LDA (VWN) predicts that Fe on the Ni site (site 1 of 3) in Al7Ni6Ru (P4/mmm, no. 123) (with 16.7% iron) has an electronic DOS in a window of about ±0.4 eV centered on the Fermi energy of 0.511 states/eV per atom. r2SCAN+rVV10 predicts that a neutral Ta antisite on the Nb site in ordered Ta0.75Nb0.25 (Fm-3m, no. 225) (simulation box of 32 atoms) has an electronic DOS in a window of about ±0.4 eV centered on the Fermi energy of 1.247 states/eV per atom. SCAN predicts that ordered InSe0.75S0.25 (Pm-3m, no. 221) has an electronic DOS in a window of about ±0.4 eV centered on the Fermi energy of 0.436 states/eV per atom. PBE gives Pt on the Cu site (8-fold site) in Al2Cu3Co (R-3m, no. 166) (with 8.33% platinum) an electronic DOS in a window of about ±0.4 eV centered on the Fermi energy of 0.735 states/eV per atom, a spin polarization near the Fermi level of -31.96 %, a net spin magnetisation per cell of 3.853 Bohr magnetons and a largest local magnetic moment (spin contribution) of 0.911 Bohr magnetons.